Simulation summary

## single W adatom on the Cu_0.75Ag_0.25 top layer of Cu(111)
r²SCAN+rVV10 results
remark: the added element's arrangement is assumed
exchange-reaction energy with a surface atom: -1.421 eV

## a single W adatom on Ta(110) with Zn in a quarter of its top layer
r²SCAN+rVV10 results
remark: the added element's arrangement is assumed
exchange-reaction energy with a surface atom: -2.095 eV

## a single Cu adatom on Al(111) with W in a quarter of its top layer
r²SCAN+rVV10 results
remark: the adatom is metastable, as it's lower once it enters or rearranges the surface; the added element's arrangement is assumed
exchange-reaction energy with a surface atom: -0.359 eV

## a single Fe adatom on Ni(100)
RPBE results
exchange-reaction energy with a surface atom: -0.106 eV